With ωB97M-V/SMD//B3LYP-D4, we obtain for the aqueous cleavage of the Si-H bond of Si(SiH3)3-H (a cluster model of silicon) by HF with HCl (direct mechanism with no adduct intermediate, 3 additional explicit waters, preformed etchant complex at 1 mol/L) (remark: this method missed its lab check) an electronic energy change on forming the reactant complex from the isolated reactants of -23.0 kJ/mol, an electronic energy of the transition state relative to the separated reactants (Si-F forms, Si-H breaks and 2 H transfers) of 55.3 kJ/mol and a relative electronic energy of the product complex (separated reactants set to zero) of -84.3 kJ/mol.

With r²SCAN-D4//ωB97X-D3(BJ), we obtain for the gas-phase dissociative electron attachment e⁻ + BiPh → Bi⁻ + Ph (remark: not checked against measurements) a 0 K thermochemical limit for the reaction of 1.02 eV.

With CCSD(T)//ωB97X-D3(BJ), we obtain for the gas-phase dissociative electron attachment e⁻ + BMeI2 → BI2 + CH3⁻ (remark: not checked against measurements) a 0 K thermochemical limit for the reaction of 4.25 eV.

Calculations on an O atom (bonded to 1 Ga and 3 Zn; 2.73 Å from the defect) at an O vacancy holding one H (charge -1; as H on metal; the missing O was bonded to 2 In and 2 Zn; nearest metals In at 2.0 Å, Zn at 2.0 Å, In at 2.5 Å, Zn at 2.8 Å and Ga at 3.6 Å) in amorphous InGaZnO4 with r2SCAN (remark: such values missed their lab check; a learned potential made the glass; it may ionize in a larger cell; metals trap two of the electrons, and in HSE06 such forms are almost never as stable as charge +1) yield a ¹⁷O quadrupolar coupling constant C_Q of 3.58 MHz and a ηQ of 0.85.

Calculations on the gas-phase dissociative electron attachment e⁻ + SiMe2(NMe2)2 → SiMe2(NMe2) + NMe2⁻ with r²SCAN-D4//ωB97X-D3(BJ) (remark: not checked against measurements) yield a 0 K thermochemical limit for the reaction of 3.32 eV.

With rev-vdW-DF2//r²SCAN+rVV10, we obtain for the reaction O-H* + MoCl5 → O-MoCl4* + HCl on amorphous Ta2O5 surface bearing 4.7 OH groups per nm² (1.27 nm² supercell) (remark: r2SCAN+rVV10 missed its lab check on barriers; a higher saddle may lie on the way; includes a surface proton's move; one patch of a glass that a learned potential made; other bonds change too; the slab has a lower form) an activation energy Ea referenced to the adsorbed state of 0.31 eV.

Calculations on a nearest-neighbor V_{Ga}–H_{i} pair in gallium mononitride (net magnetization 1 μB (q = +1), 2 μB (q = 0)) with DD-r²SCAN (remark: the spin is unsure; may be a broken-symmetry spin state) yield a (1+/0) charge transition level above the VBM of 0.99 eV and a (1+/0) charge transition level below the CBM of 2.70 eV.

Calculations on erbium-doped Hf0.5Zr0.5O2 in the polar Pca2_1 phase, Er on 6.25% of cation sites with compensating V_O on 1.56% of O sites (σ = 0, Hf15Zr15Er2O63 SQS (one configuration), homogeneous P reversal through Pbcm, O anions traversing the metal planes) with HSE06 on r²SCAN+rVV10 geometries (remark: not checked against measurements) yield a switching barrier Eb of 177.5 meV per formula unit.